{"formula": "substitutional N on a threefold-coordinated Ge site with three Ge neighbors near the Al2O3/Ge(001) interface", "case": "depth 0.3 Å in the Ge, upper (001) face against Al2O3, interface 1", "xc": "hybrid DFT (HSE06)", "remark": "one site in one model; includes a wider rearrangement of the stack; not checked against measurements", "passivation reaction energy (negative if exothermic) exchanging atoms with N2 molecules and Ge (Fermi level at mid-gap of Ge) [eV]": 1.84}